Compound; Space group; Case; Theory; Remark; Result
baddeleyite-type hafnia; -; tantalum incorporated on the hafnium sublattice, net magnetization 0 μB (q = +1), 1 μB (q = 0); DD-r2SCAN; "the host also self-traps holes; such values missed their lab check"; PL FWHM (0 K, hole capture, initial charge 0) 0.57 eV
4H-silicon carbide; -; calcium incorporated on the silicon sublattice, at the k site of Si, total magnetic moment 1 μ_B for q = -1 and 0 μ_B for q = -2; HISS; such values missed their lab check; "0 K emission peak width (FWHM) for capture of a CBM electron by the -1 charge state 0.43 eV; PL FWHM (0 K, hole capture, initial charge -2) 0.41 eV"
beta-silicon nitride; P6₃/m, hexagonal; phosphorus incorporated on the nitrogen sublattice, N site type: 3 × Si at mean 1.73 Å, spin polarization 1 μB at q = +1 and 0 μB at q = 0, metastable minimum used for q = 0; HSE06; "one charge is never the lowest (negative U); such values missed their lab check"; "0 K emission peak width (FWHM) for capture of a CBM electron by the +1 charge state 0.61 eV; PL FWHM (0 K, hole capture, initial charge 0) 0.57 eV"
c-silicon; -; iron on a lattice site, net magnetization 3 μB (q = +1), 4 μB (q = 0); HISS; "a lower electronic state was found; the spin is unsure; such values missed their lab check"; 0 K emission peak width (FWHM) for capture of a CBM electron by the +1 charge state 0.11 eV
alpha-quartz silicon dioxide; P3₂21, trigonal; vacancy-vacancy pair (Va_Si–Va_O), spin state with total moment 0 μB for defect charge +2 and 1 μB for defect charge +1, metastable form of the defect at charge +1; HISS; "one charge is never the lowest (negative U); such values missed their lab check"; "0 K emission peak width (FWHM) for capture of a CBM electron by the +2 charge state 0.78 eV; PL FWHM (0 K, hole capture, initial charge +1) 0.74 eV"
wurtzite gallium(III) nitride; -; vacancy-fluorine pair (Va_Ga–F_N), net magnetization 1 μB (q = +2), 2 μB (q = +1); r²SCAN; "the spin is unsure; may be a broken-symmetry spin state; one charge would lose its carrier to a band; such values missed their lab check"; 0 K emission peak width (FWHM) for capture of a CBM electron by the +2 charge state 0.33 eV